Computed values

Q: What does r2SCAN meta-GGA give for a Zn atom (bonded to 4 O at 1.91 to 2.25 Å) in a-InGaZnO₄ cooled at a rate of 270 × 10¹² K/s (defect-free, quenched sample 7) (remark: such values missed their lab check; a learned potential made the glass)?
A: The ⁶⁷Zn quadrupole coupling C_Q (eQV_zz/h) is -28.0 MHz and the EFG tensor asymmetry is 0.83.

Task: estimate the transition-state theory on r2SCAN+rVV10 result for the reaction O-[C5H13O2Si]* + Hf(MeCp)2Me(OMe) → O-Hf(MeCp)2(OMe)* + [C5H13O2Si]Me (Hf(MeCp)2Me(OMe) = methoxo(methyl)bis(methylcyclopentadienyl)hafnium) at a full inhibitor layer of trimethoxy(propyl)silane (bound by Si(nPr)(OMe)3 + H* → SiC5H13O2* + CH4O; 2.8 per nm²), less one molecule per cell, on a-SiO₂ with a surface OH coverage of 4.1 per nm² (1.45 nm² cell, gas at 10 Pa) (remark: not checked against measurements; a spectator ligand has slipped on or left its metal; an unconfirmed saddle; one patch of a glass that a learned potential made; the slab has a lower form; with estimated vibrations).
Answer: base-10 logarithm of the Arrhenius A factor for reaction from the adsorbed precursor state in s⁻¹ at 250 °C 12.0 and log k (base 10, k in s⁻¹) for the surface reaction from the adsorbed state at 250 °C -11.2

Q: What does rev-vdW-DF2//r2SCAN+rVV10 give for the reaction Mo(NtBu)2(NMe2)2 → Mo(NtBu)(NMe2)2* + NtBu* (Mo(NtBu)2(NMe2)2 = bis(tert-butylimido)bis(dimethylamido)molybdenum) at a full inhibitor layer of acetic acid (bound by AcOH → C2H3O* + O* + ½ H2; 3.9 per nm²) on bare Mo(110) surface (1.54 nm² cell) (remark: not checked against measurements; the inhibitors move aside, over an unknown barrier)?
A: The final-state energy with products adsorbed, relative to reactants at infinite separation is -0.45 eV.

Task: estimate the optB88-vdW//rev-vdW-DF2 result for the dissociation of adsorbed CH₂CHCC into adsorbed CHCHCC and H on Ru(10-15) (remark: not checked against measurements).
Answer: ΔE of reaction with adsorbates at infinite separation 0.09 eV

Q: What does ωB97M-V//r2SCAN+rVV10 give for the reaction [C2H3O2]* + Ru(tmm)(CO)3 → [C2H3O2]Ru(tmm)(CO)2* + CO (Ru(tmm)(CO)3 = tricarbonyl(trimethylenemethane)ruthenium) at a full inhibitor layer of acetic acid (bound by AcOH + OH* → C2H3O2* + H2O; 6.7 per nm²), less one molecule per cell, on a-HfO₂ with a surface OH coverage of 6.7 per nm² (1.19 nm² cell) (remark: not checked against measurements; an unconfirmed saddle; one patch of a glass that a learned potential made)?
A: The ETS − E(separated reactants) is 1.07 eV and the activation energy from the adsorbed state is 1.63 eV.